Calculated properties

Compound  Symmetry  Functional  Magnetic moment [μB per atom]
LaCeHgO2  I4mm, tetragonal  r2SCAN meta-GGA  0.26
CrMn  Pm-3m, cubic  r2SCAN meta-GGA  0.36
Sc2MnFeGe2  Ibam, orthorhombic  r2SCAN meta-GGA  0.00
K2BiPuS4  P2/m  r²SCAN+rVV10  0.00
Ta5Mn4Ru  P4/mmm, tetragonal  r2SCAN meta-GGA  0.00
CeYTe6  Amm2  r²SCAN+rVV10  0.10
Ni2Pt3  R-3m, rhombohedral  r2SCAN meta-GGA  0.00
TiVInC  P-6m2  r2SCAN meta-GGA  0.00
plutonium trichloride (PuCl3)  P6_3/m, hexagonal  r²SCAN+U  1.25
Y2ZrIn  P4/mmm  r2SCAN meta-GGA  0.00
TiTaCo2  Fm-3m, cubic  r2SCAN meta-GGA  0.71
Mg6ZrSn  Amm2, orthorhombic  r2SCAN meta-GGA  0.00
Sc2CoPdGa4  Amm2  r2SCAN meta-GGA  0.00
La2CoSn2  C2/m, monoclinic  r2SCAN meta-GGA  0.00
LaHfCo10  Pmmm  r2SCAN meta-GGA  1.25
Sr2GdTaO6  P21/c  r2SCAN meta-GGA  0.70
CrAs4  C2/c, monoclinic  r2SCAN meta-GGA  0.00
Li2Tl3NpF9  P-3m1  r2SCAN meta-GGA  0.20
Mn2FeAuN  P4/mmm, tetragonal  r2SCAN meta-GGA  1.96
Fe2Nb2O7  C2/m  r²SCAN+U  0.00
Na2AgMnBr5  Cmc2_1, orthorhombic  r²SCAN+U+rVV10  0.00
Np(SO4)2  C2/m, monoclinic  r2SCAN meta-GGA  0.27
Ti3VZn4  Pmmm, orthorhombic  r2SCAN meta-GGA  0.00
La5Fe2Al3  Cmcm, orthorhombic  r2SCAN meta-GGA  0.00